Calculated properties

When manganese niobium oxide (MnNbO<sub>4</sub>) (space group I4<sub>1</sub>md) is calculated with r2SCAN+U, the mean atomic volume is 11 Å^3/atom.

When lithium manganese zinc arsenide (Li<sub>2</sub>Mn<sub>3</sub>Zn<sub>2</sub>As<sub>4</sub>) (space group I-42m) is calculated with HSE06, the calculated E<sub>gap</sub> is 1.6 eV.

We ran r2SCAN+U on iron molybdenum oxide (Fe<sub>2</sub>MoO<sub>6</sub>) (space group P4<sub>2</sub>/mnm) and found that its compression modulus is 206 GPa.

We ran an optimally tuned hybrid with spin-orbit coupling on Rb3YCl6 (space group Fm-3m) and found that its calculated E<sub>gap</sub> is 8.4 eV.

We ran r2SCAN+U+rVV10 on vanadium rhenium chloride (VReCl<sub>6</sub>) (space group P-31c) and found that its volumetric mass density is 4.09 g/cm3 and its E<sub>hull</sub> (compound itself excluded from the hull) is 14 meV/atom.

When KHg(CN)<sub>3</sub> (space group P2<sub>1</sub>) is calculated with r2SCAN+rVV10, the volumetric mass density is 3.50 g/cm3, the E<sub>hull</sub> (compound itself excluded from the hull) is 395 meV/atom and the cohesive energy E<sub>c</sub> is 4.72 eV per atom.

When MgCoTe2 (space group I-42d) (transition: Néel) is calculated with r2SCAN+rVV10 fit to orders, the paramagnetic Curie temperature θ<sub>p</sub> by total-energy mapping of magnetic orders is -491 K, the spin-wave bandwidth (total-energy mapping method) is 69 meV and the spin-wave velocity v<sub>sw</sub> from exchange constants fitted to different magnetic orders is 32.1 km/s.

When NbS<sub>2</sub>Br<sub>2</sub> (space group P-1) is calculated with r2SCAN+D4, the magnetic moment is 0.0 μB/atom.

We ran HSE06 on strontium vanadium tungsten oxide (Sr<sub>2</sub>VWO<sub>6</sub>) (space group I4/m) and found that its calculated E<sub>gap</sub> is 1.2 eV.

We ran r2SCAN on cesium copper fluoride (CsCuF<sub>3</sub>) (space group I4/mcm) and found that its calculated minimum direct band gap is 1.97 eV.

We ran PBE on CeScS2 (space group R-3m) and found that its volumetric mass density is 5.07 g/cm3, its E<sub>hull</sub> (compound itself excluded from the hull) is 12 meV/atom, its cohesive energy E<sub>c</sub> is 5.61 eV per atom and its DOS(E<sub>F</sub>) is 1.32 per eV per atom.

When CrAs<sub>2</sub>O<sub>7</sub> (space group C2) is calculated with r2SCAN, the E<sub>f</sub> is -1.5 eV per atom.